{"compound": "argutite (GeO2)", "system": "(001)-oriented surface, 4.3 Å film", "method": "DFT (PBE)", "electron affinity [eV]": 6.2}
{"compound": "CuPN2", "space_group": "I-42d", "system": "(110)-oriented surface, 4.6 Å film", "method": "PBE+D3(BJ)", "electron affinity [eV]": 4.1}
{"compound": "InN", "space_group": "F-43m", "system": "(110)-oriented surface, 14.1 Å film", "measured": "InN (P63mc): electron affinity 5.8 eV (approximate)", "method": "r2SCAN meta-GGA", "electron affinity [eV]": 4.9}
{"compound": "ordered Sn0.5Si0.5O2", "space_group": "Cmmm", "system": "(010)-oriented surface, 12.7 Å film", "method": "r2SCAN meta-GGA", "electron affinity [eV]": 5.3}
{"compound": "ordered AlP0.75As0.25", "space_group": "R3m", "system": "(11-20)-oriented surface, 5.9 Å film", "method": "PBE+D3", "electron affinity [eV]": 5.3}
{"compound": "MgHf2O5", "space_group": "Cmcm", "system": "(001)-oriented surface, 5.2 Å film", "method": "r2SCAN meta-GGA", "electron affinity [eV]": 1.9}
{"compound": "scheelite-type CaZnF4", "system": "(001)-oriented surface, 8.4 Å film", "method": "DFT (PBE)", "electron affinity [eV]": 3.3}
{"compound": "AgCuClBr", "space_group": "P3m1", "system": "(11-20) surface, 4.0 Å film", "method": "DFT (PBEsol)", "electron affinity [eV]": 3.6}
{"compound": "rutile TiO2", "space_group": "P42/mnm", "system": "(001)-oriented surface, 7.4 Å film", "measured": "TiO2 (rutile, P42/mnm): electron affinity 4 eV", "method": "HSEsol", "electron affinity [eV]": 3.7}
{"compound": "AlInO3", "space_group": "R3c", "system": "(11-20) surface, 10.4 Å film", "method": "DFT (PBE)", "electron affinity [eV]": 4.9}
{"compound": "Ga6Te3SeS2", "system": "2D sheet", "method": "PBE+D3(BJ)", "remark": "doubtful", "electron affinity [eV]": 4.5}
{"compound": "Ga2NAs", "space_group": "P3m1", "system": "(11-20)-oriented surface, 7.3 Å film", "method": "DFT (PBE)", "electron affinity [eV]": 4.4}
{"compound": "As2Se3", "space_group": "P21/c", "system": "2D sheet, 3 layers", "method": "HSE06@PBE", "electron affinity [eV]": 3.8}
{"compound": "ordered MoS1.5Te0.5", "space_group": "P21/m", "system": "2D sheet, 2 layers", "method": "PBE+D3(BJ)", "electron affinity [eV]": 4.8}
{"compound": "rock-salt NaF", "system": "(001)-oriented surface, 9.0 Å film", "method": "DFT-LDA", "electron affinity [eV]": 1.2}
{"compound": "LaSi2NbO8", "space_group": "I-4m2", "system": "(100) surface, 6.9 Å film", "method": "optB88-vdW", "electron affinity [eV]": 4.8}
{"compound": "SnSe2", "system": "V_Sn^{×} in a sheet, under +0.5% of biaxial strain in its plane, 36-atom cell", "method": "PBE+D3(BJ)", "electron affinity [eV]": 5.2}
{"compound": "NaCl-type SrO", "system": "(001)-oriented surface, 10.4 Å film", "measured": "SrO (Fm-3m): electron affinity 1 eV", "method": "DFT (PBE)", "electron affinity [eV]": 1.2}
{"compound": "GeSi5", "space_group": "I-4m2", "system": "(100)-oriented surface, 7.7 Å film, hydrogen-capped", "method": "DFT (PBE)", "electron affinity [eV]": 3.4}
{"compound": "GeSe", "system": "2D sheet", "method": "HSE06 hybrid DFT", "electron affinity [eV]": 3.1}
{"compound": "Pb2SnSe2Te", "space_group": "I4/mmm", "system": "(110) surface, 9.2 Å film", "method": "r2SCAN meta-GGA", "electron affinity [eV]": 3.6}
{"compound": "CuPt-type In0.5Al0.5P", "system": "(11-20)-oriented surface, 8.0 Å film", "method": "LAK", "electron affinity [eV]": 3.9}
{"compound": "GeZrO4", "space_group": "Cmmm", "system": "(100)-oriented surface, 13.1 Å film", "method": "DFT (PBEsol)", "electron affinity [eV]": 6.6}
{"compound": "ordered GaAs0.5Sb0.5", "space_group": "P3m1", "system": "(11-20)-oriented surface, 8.4 Å film", "method": "r2SCAN+D3(BJ)-ATM", "electron affinity [eV]": 3.8}